First-principles data

[PBEsol] Ti2VMoN2 (No. 44): isotropic aggregate V_P = 7.337 km s⁻¹, aggregate shear-wave velocity V_S = 3.935 km s⁻¹, θ_D from elastic constants = 576.5 K
[r2SCAN] La2MgScNi4Ga4 (No. 12): isotropic aggregate V_P = 4.411 km s⁻¹, aggregate shear-wave velocity V_S = 2.040 km s⁻¹, θ_D from elastic constants = 259.9 K
[PET-MAD-S 1.6 (machine-learned potential)] Rb2NaCdF6 (No. 225): isotropic aggregate V_P = 3.967 km s⁻¹, aggregate shear-wave velocity V_S = 2.221 km s⁻¹, θ_D from elastic constants = 290.0 K
[PBEsol] La2Zn2AsP (No. 12): isotropic aggregate V_P = 4.783 km s⁻¹, aggregate shear-wave velocity V_S = 2.788 km s⁻¹, θ_D from elastic constants = 334.1 K
[PBEsol] In2P2S2TeSe5 (P1): isotropic aggregate V_P = 2.782 km s⁻¹, aggregate shear-wave velocity V_S = 1.561 km s⁻¹, θ_D from elastic constants = 171.8 K
[EAM (force field)] TiNi2 (Fd-3m): isotropic aggregate V_P = 5.726 km s⁻¹, aggregate shear-wave velocity V_S = 3.072 km s⁻¹, θ_D from elastic constants = 436.0 K
[MACE-MPA-0 (machine-learned potential)] MgScPdCu (No. 216): isotropic aggregate V_P = 4.500 km s⁻¹, aggregate shear-wave velocity V_S = 2.309 km s⁻¹, θ_D from elastic constants = 299.6 K
[PBEsol] MoVB4 (Immm): isotropic aggregate V_P = 9.513 km s⁻¹, aggregate shear-wave velocity V_S = 5.618 km s⁻¹, θ_D from elastic constants = 920.0 K
[PET-OMat-S (machine-learned potential)] Li2CaSi (F-43m): isotropic aggregate V_P = 5.423 km s⁻¹, aggregate shear-wave velocity V_S = 2.582 km s⁻¹, θ_D from elastic constants = 319.2 K
[PBEsol] Sr2MgIn3 (No. 8): isotropic aggregate V_P = 3.637 km s⁻¹, aggregate shear-wave velocity V_S = 2.142 km s⁻¹, θ_D from elastic constants = 229.8 K
[PBEsol] Ca2SnPb3Te6 (C2) (remark: doubtful: it relaxed to a cell whose proportions differ from the given one's by over 8%): isotropic aggregate V_P = 3.367 km s⁻¹, aggregate shear-wave velocity V_S = 1.913 km s⁻¹, θ_D from elastic constants = 198.3 K
[PBEsol] InGaAl3As5 (Imm2): isotropic aggregate V_P = 5.121 km s⁻¹, aggregate shear-wave velocity V_S = 2.872 km s⁻¹, θ_D from elastic constants = 330.8 K